Computed values

harmonic transition-state theory on rev-vdW-DF2 gives the reaction Mo((CH3)3CNH)((CH3)3CN)(NH)* → Mo((CH3)3CNH)((CH3)3CN)N* + H* on Mo/N-terminated β-Mo2N(001) (remark: this method missed its lab check on barriers) a log10 of the forward rate constant in s⁻¹ at 200 °C of 5.2, a log10 of the forward rate constant in s⁻¹ at 300 °C of 6.6, a log10 of the forward rate constant in s⁻¹ at 400 °C of 7.6 and a log10(k_rev/s⁻¹) at 300 °C, per site at unit coverages of 4.2.
rev-vdW-DF2 on r²SCAN+rVV10 geometries gives one Pb adatom on freestanding monolayer h-BN with a ring vacancy of six atoms (remark: not checked against measurements; leaving the opening costs more) a trans-sheet penetration energy barrier measured from the as-landed position of 0.06 eV.
r²SCAN with half a core hole gives an O atom (neighbours Ga at 1.75 Å (which has 3 O), Ga at 1.90 Å (4 O), Zn at 1.96 Å (4 O); 2.95 Å from the defect) at an O vacancy (charge +2; the missing O was bonded to 2 In and 1 Ga; nearest metals In at 2.4 Å, Ga at 2.5 Å, In at 2.6 Å, Ga at 3.2 Å and In at 3.4 Å) in low-density amorphous InGaZnO4 (5.24 g/cm³) (remark: such values missed their lab check; a learned potential made the glass) a ΔE_onset (O K-edge XAS, relative to the same atom without the defect) of -1.41 eV and a shift of the intensity-weighted mean energy of the O K-edge absorption vs. the same atom with the defect absent of -0.12 eV.
harmonic transition-state theory on r²SCAN+rVV10//rev-vdW-DF2 predicts that MoOCl4* → MoCl4* + O* on Cl-precovered, Si-terminated tetragonal MoSi2(112) (6.5 Cl/nm²) (in-plane cell area 1.24 nm²) (remark: the same calculation in rev-vdW-DF2 missed its lab check on clean surfaces' barriers; the surface itself rearranges; the layer rearranges into a higher form than its reference, and a lower one may exist; an adsorbed state may be short-lived; may include a further rebuilding of the surface; the barrier may be far too high, as the top wasn't joined to the reactant; no saddle, as the path falls straight to the products; may be too fast, as any rise to the separated fragments isn't counted) has a log10 of the forward rate constant in s⁻¹ at 200 °C of 7.3, a log10 of the forward rate constant in s⁻¹ at 300 °C of 7.9 and a log10 of the forward rate constant in s⁻¹ at 400 °C of 8.3.
harmonic transition-state theory on rev-vdW-DF2 predicts that the reaction Al(CH3CH(CH2)CH3)I2* → Al(CH3CH(CH2)CH3)I* + I* on Al/Cu-terminated θ-CuAl2(101) (remark: this method missed its lab check on barriers) has a log10 of the forward rate constant in s⁻¹ at 200 °C of 12.2, a log10 of the forward rate constant in s⁻¹ at 300 °C of 12.3, a log10 of the forward rate constant in s⁻¹ at 400 °C of 12.3, a log10(k_rev/s⁻¹) at 300 °C, per site at unit coverages of 11.6 and a log10 of the fraction of gas-phase collisions with the surface that lead to reaction at 300 °C of 0.0.
DFT-HSE06 predicts that Al at the Hf position neighboring Al at the Zr position in ordered Hf0.5Zr0.5O2 (Pc) (polar orthorhombic phase, Hf and Zr in alternate (001) planes, charge -1, spin 1/2, about C1 symmetry, nucleus: Zr with 7 O at 2.01 to 2.40 Å, 2.4 Å from the atom with the most spin) (remark: this charge is never the stable one; the isotropic part is numerically unsure by about 3 MHz; the isotropic part lacks core polarization) has an isotropic ⁹¹Zr HFCC of 5.65 MHz.
HISS gives Mn on Ga's site next to a vacancy of N in wurtzite GaN (P63mc) (net spin 3 μB at charge +2 and 4 μB at charge +1) (remark: a lower electronic state was found; such values missed their lab check) a FWHM at 0 K of the luminescence from electron capture by a centre of charge +2 of 0.49 eV.
transition-state theory on PBE0-D3(BJ) with Lindemann falloff gives the gas-phase reaction CH2CHNCCH2 → CH2CNH + C2H2 (remark: the same calculation in ωB97M-V missed its lab check on main-group rates) a log10(k_uni/s⁻¹) at 300 °C, 100 Pa N2 buffer gas of -18.4.
PBE0-D3(BJ)//ωB97X-D3(BJ) gives CoCl2(g) + CH3CH(CH3)OH(g) → Co(CH3CH(CH3)O)Cl(g) + HCl(g) (remark: the same calculation in ωB97M-V missed its lab check on transition metals' reaction enthalpies) a ΔH_rxn at 298 K of 57.2 kJ mol⁻¹.
DD-r²SCAN predicts that C at the Si position neighboring Ti at the Si position in beta-N4Si3 (spin state with total moment 0 μB for defect charge -2 and 1 μB for defect charge -3, metastable form of the defect at charge -3) (remark: the spin is unsure) has a mass-weighted atomic displacement between the relaxed -2 and -3 charge states of 1.38 amu^½ Å and a largest single-atom relaxation between charge states -2 and -3 of 0.18 Å.
ωB97M-V//r²SCAN+rVV10 predicts that the reaction NH3(g) → NH2* + H* (dissociative adsorption) at two neighbouring top atoms (bare C and bare C) on diamond (111) (H-terminated apart from the reacting site) (A = 0.88 nm² per surface cell) (remark: r2SCAN+rVV10 missed its lab check on barriers; a spin crossing wasn't calculated; its electronic state is in doubt) has an activation energy with respect to the adsorbed reactant of 0.72 eV and a reverse barrier of 4.19 eV.
RPBE//rev-vdW-DF2 gives the reaction Pt(MeCp)* + O* → Pt* + cyclo[C(CH3)(O)CHCHCHCH]* on Pt(111) (remark: the saddle is only one stage's, and another may be higher; the barrier may be too low, as DFT didn't follow the whole path; DFT didn't follow the whole path) an activation barrier from reactants adsorbed at infinite separation of 1.96 eV.